| Compound | Space group | Method | First-step weight loss due to O2 release [%] |
|---|---|---|---|
| RbNaO2 | Pmmn | r²SCAN | 5.7 |
| SrGdNiO4 | I4mm | r²SCAN | 1.5 |
| Ba2Ag3O4Br2 | I4/mmm | r²SCAN | 2.6 |
| TlZnGaO4 | R3m | r²SCAN | 3.0 |
| Sr3OsO6 | P21/c | r²SCAN | 8.7 |
| BaYCu2O5 | P4/mmm, no. 123 | r²SCAN | 1.7 |
| Cs3BiO4 | I-42m, no. 121 | r2SCAN+rVV10 | 2.4 |
| Na4FeO5 | I4, no. 79 | r2SCAN+U | 7.0 |